Computed values

a C dangling bond back-bonded to three Si atoms near the Al2O3/4H-SiC(0001) interface (0.9 Å into the 4H-SiC from interface 2, the C face, (000-1), of 4H-SiC against Al2O3, total charge 0, reaction: C-H → bare C + H on a nearby anion) was studied in RPBE (remark: one path at one site in one model; a higher saddle may be missing; the same calculation in HSE06 missed its lab check), where its forward reaction barrier equals 3.65 eV and its Ea,rev equals 0.84 eV. Within HSE06 on r2SCAN geometries, a Ga atom (neighbours O at 1.88, 1.90, 1.95 and 2.18 Å; H at 1.68 Å; nearest metal In at 3.14 Å; 1.68 Å from the defect) at interstitial H (charge -1; as H on metal; nearest metals Ga at 1.7 Å, In at 1.9 Å, Ga at 3.0 Å, In at 3.2 Å and In at 3.4 Å) in amorphous ternary oxide containing indium and gallium in a mole ratio of 2 to 1 (remark: such values missed their lab check; a learned potential made the glass; the structure isn't a minimum in HSE06; usually not the lowest form at this charge) is found to have a NQCC C_Q for Ga-71 of 28.0 MHz and an EFG asymmetry parameter η of 0.79.